Crystal, System, Functional, Remark, C_Q (e²qQ/h) of ¹⁷O [MHz]
non-crystalline InGaZnO₄ formed by cooling at 3 kelvin per picosecond, "O atom (bonded to 1 In and 3 Ga; 3.70 Å from the defect) at an O vacancy (charge +2; the missing O was bonded to 3 In and 1 Zn; nearest metals In at 2.2 Å, In at 2.3 Å, In at 2.6 Å, Zn at 2.7 Å and Ga at 3.1 Å)", LAK on r2SCAN geometries, such values missed their lab check; a learned potential made the glass, -2.59